First-principles data

| formula | symmetry | case | experiment | theory | remark | result |
|---|---|---|---|---|---|---|
| geikielite (MgTiO3) | R-3 | - | thermal conductivity 6.7 W/(m K) (ceramic, 298 K, 1.7% porosity), thermal conductivity 7.53 W/(m K) (commercial dielectric ceramic grade) | PET-MAD-S 1.6 (machine-learned potential) | - | directionally averaged lattice thermal conductivity κL at 300 K 11.82 W/(m K); phonon thermal conductivity κph in the plane normal to c at 300 K 11.86 W/(m K); c-axis lattice thermal conductivity at 300 K 11.74 W/(m K); Tr(κL)/3 at 300 K with zero isotopic mass variance 11.95 W/(m K) |
| Ti3MoAl4 | C2, monoclinic | - | - | BEEF-vdW | - | electronic density of states near the Fermi level (within about 0.2 eV) 0.880 states/eV per atom |
| ZrMoSe2Te2 | P-6m2, hexagonal | - | - | rVV10 | - | minimum optical phonon frequency ω_min at the Γ point (imaginary modes negative) 18.80 cm-1 |
| Sr2MgSb2 | Cmc21 | - | - | GGA-PBEsol | - | mean atomic volume 33.0 Å³ per atom |
| ZrPd2 | I4/mmm, tetragonal | lattice parameters set to TiPd2 values | - | MACE-MPA-0 (machine-learned potential) | - | minimum optical phonon frequency ω_min at the Γ point (imaginary modes negative) 164.5 cm-1 |
| PbSe2 | Pa-3 | +2.4% biaxial strain in the (111) plane | - | LDA | without LO-TO splitting | highest phonon wavenumber at q = 0 (without LO–TO splitting) 260 cm-1 |
| CdY2PbO6 | R3, rhombohedral | - | - | LDA | - | formation enthalpy -2.52 eV atom⁻¹ |
| HfTaN2 | I41/amd, tetragonal | - | - | r²SCAN+rVV10 | - | mean atomic volume 11.0 Å³ per atom |
| TaPt2 | Cmcm, orthorhombic | - | - | GGA-PBEsol | - | formation enthalpy -0.76 eV atom⁻¹ |
| TaW3 | Immm, orthorhombic | biaxially strained by +1% in the (001) plane | - | mBEEF | - | mean atomic volume 16.0 Å³ per atom |
| Hf3In2Al | P4/mmm, tetragonal | - | - | GGA-PBEsol | without LO-TO splitting | highest phonon wavenumber at q = 0 (without LO–TO splitting) 299 cm-1 |
| Sc2TiSnO7 | Cm | - | - | MACE-MPA-0 (machine-learned potential) | - | formation enthalpy -3.00 eV atom⁻¹ |